Simulation summary

When an O atom (bonded to 1 In and 2 Ga; 2.93 Å from the defect) at an O vacancy (charge +2; the missing O was bonded to 3 In; nearest metals In at 2.3 Å, In at 2.4 Å, In at 3.0 Å, Ga at 3.5 Å and In at 3.6 Å) in amorphous InGaZnO4 of low density (5.53 g/cm³) is calculated with HSE06 on r²SCAN geometries (remark: such values missed their lab check; a learned potential made the glass; includes a lasting rearrangement of the glass), the quadrupole coupling C_Q of ¹⁷O is 4.89 MHz.